DFT results

[r2SCAN] Cu₃H₂ (R3̄c, no. 167): D_calc = 8.05 g/cc, decomposition energy (negative if stable) = 184 meV atom⁻¹, cohesive energy Ec = 3.09 eV/atom, density of states at the Fermi level = 0.15 per eV per atom
[r²SCAN+U] NiCr₂O₇ (nickel(II) dichromate) (P1̄, no. 2), temperature: 300 (remark: without scattering by spins): largest principal value of the r2SCAN+U BTE lattice thermal conductivity tensor at 300 K = 1.99 W/mK, average κL at 300 K without isotope scattering (r2SCAN+U, phonon BTE) = 1.76 W/mK, r2SCAN+U phonon thermal conductivity in the a direction at 300 K from Boltzmann transport theory = 1.82 W/mK, κ_lat,b (300 K, BTE, r²SCAN+U) = 1.88 W/mK, c-axis lattice thermal conductivity at 300 K from the Boltzmann transport equation with r2SCAN+U = 1.64 W/mK
[r²SCAN+rVV10] Na3TaO4 (P2/c): D_calc = 5.49 g/cc, decomposition energy (negative if stable) = -102 meV atom⁻¹, cohesive energy Ec = 5.44 eV/atom
[r2SCAN] La₃AlO₅ (P4/mmm, no. 123): D_calc = 7.00 g/cc, decomposition energy (negative if stable) = 120 meV atom⁻¹, cohesive energy Ec = 6.60 eV/atom, density of states at the Fermi level = 0.36 per eV per atom
[r2SCAN] CaPd3Ti4O12 (Im-3): formation energy per atom = -2.47 eV/atom
[r2SCAN] Mg2CdGa (I4/mcm): formation energy per atom = -0.05 eV/atom
[AMSET (r²SCAN's bands fitted to HSE06's, with spin-orbit coupling)] AlTe (aluminium monotelluride) (P6₃/mmc, no. 194), temperature: 300, bands: hse06, carriers: electrons, doping: 19: n-type Seebeck coefficient S (10¹⁹ cm⁻³, 300 K, AMSET) = -370 μV/K, maximum n-type power factor at 300 K (AMSET) = 58.7 μW/(cm K²), maximum n-type power factor along the best axis at 300 K (AMSET) = 65.7 μW/(cm K²), best-to-worst-axis S²σ ratio at 300 K from AMSET, at the electron concentration that maximizes the best-axis S²σ = 1.5, peak n-type ZT at 300 K with an assumed lattice thermal conductivity = 1.01
[r2SCAN] DySb (dysprosium monoantimonide) (Fm3̄m, no. 225): electrical resistivity due to phonon scattering at 300 K in the direction of highest conductivity, calculated with r²SCAN = 21.97 micro-ohm cm, maximum-to-minimum directional resistivity ratio from the r²SCAN functional = 1.00, ρph(77 K) from Ziman's formula with r2SCAN = 3.78 micro-ohm cm, temperature coefficient of the phonon-limited resistivity at 300 K in r2SCAN = 0.354 % per K, Drude relaxation time at 300 K (r2SCAN) = 41.3 fs, r2SCAN plasma frequency = 2.32 eV
[r2SCAN] PtGa₅(310) slab (I4/mcm, no. 140): vacuum work function = 4.49 eV
[strained cells' levels (r²SCAN, without spin-orbit coupling)] AgZn₂GaTe₄ (I4̄2m, no. 121), temperature: 900, bands: hse06, carriers: electrons, doping: 19: deformation potential Ξ of the conduction band = 6.9 eV
[r²SCAN+rVV10] PbBi₃ (R3̄m, no. 166): shear elastic modulus = 16 GPa, Young modulus = 44 GPa
[PBEsol] La₄Al₃ (P6/mmm, no. 191), wavelength: 350, thickness: 10: b* value = 2, chroma √(a*² + b*²) = 2, flat-surface absorptance averaged over the solar spectrum = 29 %, daylight transmittance at a film thickness of 10 nm = 17 %, hyperbolic bandwidth = 0.00 eV, difference in reflectivity between polarization directions at a wavelength of 350 nm = 4 points
[r²SCAN+rVV10] Ir₂Te₅ (P1̄, no. 2): formation energy per atom = -0.28 eV/atom
[AMSET (r²SCAN's bands fitted to HSE06's, without spin-orbit coupling)] wurtzite aluminium arsenide (P6₃mc, no. 186), temperature: 300, bands: hse06, carriers: holes, doping: 19: p-type Seebeck coefficient S (10¹⁹ cm⁻³, 300 K, AMSET) = 322 μV/K, maximum p-type power factor at 300 K from AMSET = 23.6 μW/(cm K²), doping-optimised p-type AMSET power factor along the most favourable axis at 300 K = 25.4 μW/(cm K²), thermoelectric power factor (PF) anisotropy ratio, best/worst axis, with hole doping optimized for the best axis (AMSET, T = 300 K) = 1.1, figure of merit zT at 300 K and optimal hole doping, using an assumed value of κl = 0.47
[r2SCAN] Rh₃Ga₃Ge₄ (Im3̄m, no. 229): hyperbolic bandwidth = 0.00 eV, chroma √(a*² + b*²) = 5, CIELAB L* = 71, a* = 3, b* value = -4, lowest plasma energy ħω_p over all polarisations = 3.45 eV
[r2SCAN] BN (boron nitride) (P6₃/mmc, no. 194), (0001) surface: E_surf = 0.06 J/m2
[Boltzmann equation in PET-MAD, on a structure that the potential relaxed and DFT didn't] SrY₃BiSi₃O₁₃ (P2₁, no. 4), temperature: 300: average phonon thermal conductivity at 300 K from Boltzmann transport with an ML potential = 1.03 W/mK, phonon thermal conductivity in the direction of highest conductivity at 300 K from Boltzmann transport calculations with an ML potential = 1.09 W/mK, smallest principal value of the MLIP-based BTE lattice thermal conductivity tensor at 300 K = 0.98 W/mK, lattice thermal conductivity anisotropy ratio κ_max/κ_min at 300 K (BTE, machine-learned potential) = 1.11, directionally averaged lattice thermal conductivity κL of the isotopically pure crystal at 300 K from the phonon BTE with an ML potential = 1.03 W/mK, avg. phonon linewidth/frequency (300 K, BTE, ML potential) = 4.63 %
[r2SCAN] Gd₉Ti₆TaO₂₈ (P1, no. 1): compression modulus = 147 GPa
[r2SCAN] La4Ni3O10 (Cmce) (remark: the magnetic order is undecided): largest site-resolved magnetic moment = 1.30 μ_B, magnetic polarization J = 0.23 T, Fermi-level spin polarization magnitude = 100 %, energy of the lowest non-ferromagnetic order relative to the ferromagnetic state = 0.0 meV per magnetic atom
[r2SCAN] ZnGa₂SiN₄ (I4̄2m, no. 121): mean atomic volume = 10.8 Å^3/atom
[HSE06] Cu₂Ag₂SnP₁₀ (Cm, no. 8): formation energy per atom = -0.13 eV/atom
[r2SCAN] Ni3H4 (Pm-3m): D_calc = 6.67 g/cc, cohesive energy Ec = 3.35 eV/atom, density of states at the Fermi level = 0.163 per eV per atom
[r2SCAN] Cd2Te3O8 (P1): formation energy per atom = -1.17 eV/atom
[r²SCAN+rVV10, from the Fermi surface] ScTa₂S₆ (P3̄1m, no. 162): average plasma frequency ωp = 1.45 eV
[r2SCAN] MnTiN2 (I-42d): compression modulus = 151 GPa
[r2SCAN] Pd₂PtHgIn₂ (Pmc2₁, no. 26): D_calc = 13.20 g/cc, decomposition energy (negative if stable) = 82 meV atom⁻¹, cohesive energy Ec = 3.61 eV/atom, density of states at the Fermi level = 0.34 per eV per atom
[HSE06] SnSbTe₃ (R3̄, no. 148): calculated bandgap = 0.47 eV
[r²SCAN, for the best-conducting or the mean polarisation] Ca₆Ti₃Ta₅N₁₄ (P2/m, no. 10), wavelength: 555, thickness: 200: first plasmon energy Ep (best-conducting or mean polarisation) = 1.94 eV
[r²SCAN+rVV10] Hg2In4O2SeS4Cl2 (Pm): formation energy per atom = -0.98 eV/atom
[DD-r²SCANH] Mg₄BeSi₁₀O₂₅ (Cmme, no. 67): calculated bandgap = 9.69 eV
[HSE06, on the structure from r²SCAN+U, of the electrons alone, at long wavelengths] LaGdCuTiO₆ (P1, no. 1): Δn = 0.077, refractive index = 2.232
[r²SCANh] Bi₄W₂O₁₁Te (P2/c, no. 13): formation energy per atom = -1.66 eV/atom